Calculated properties

* FNiO2(110) slab (No. 20), 4.0 Å film: PBEsol electronic density of states near the Fermi level (within about 0.2 eV) 0.367 states/eV per atom, spin polarization P close to the Fermi level -11.58 %, maximum local spin moment 0.755 μB